Computed values

(101)-oriented tetragonal NNb surface [No. 109], outermost layer N, subsurface Nb, from the bulk band edges by r²SCAN => electron affinity 4.1 eV